## V2WMo2 (R-3m), (0001) surface, 13.3 Å film
hybrid DFT (HSE06) results
E_vac − E_F: 3.87 eV

## Y5Te (P4/mmm, No. 123), (110) surface plane, 10.7 Å thick
DFT (PBEsol) results
E_vac − E_F: 2.97 eV

## Hf4Fe (I4/m, No. 87), (100) surface plane, 3.8 Å thick
hybrid DFT (HSE06) results
remark: doubtful
E_vac − E_F: 3.76 eV

## TiF, Cl substituting for F in a sheet, 1 in 18
HISS results
E_vac − E_F: 3.83 eV

## ZrNiGe (P63mc, No. 186), (11-20) surface plane, 6.1 Å thick
hybrid DFT (HSE06) results
E_vac − E_F: 4.37 eV

## RuCoGa2 (Fm-3m, No. 225), (110) surface plane, 4.1 Å thick
DFT (r2SCAN) results
E_vac − E_F: 4.53 eV

## TaNb9 (P4/mmm), (101) surface, 9.6 Å film
hybrid DFT (HSE06) results
E_vac − E_F: 3.52 eV

## Co5Al (P-62m, No. 189), (10-10) surface plane, 3.7 Å thick
DFT (r2SCAN) results
E_vac − E_F: 4.54 eV